Calculated properties

With GGA-PBE, we obtain for Mg3FeGe2 (Cmmm) a mass density of 3.76 g/cm3, a signed distance to the hull of all other phases (positive above) of 197 meV per atom, a cohesive energy (E_coh) of 2.85 eV/atom and a N(EF) of 0.36 per eV per atom. Calculations on PO2 (Cmc21) with r2SCAN+rVV10 yield a mass density of 2.73 g/cm3, a signed distance to the hull of all other phases (positive above) of 49 meV per atom and a cohesive energy (E_coh) of 5.05 eV/atom. In experiments on P2O4 (phase not stated), the density is 2.54 g/cm³ (molecular formula P4O8).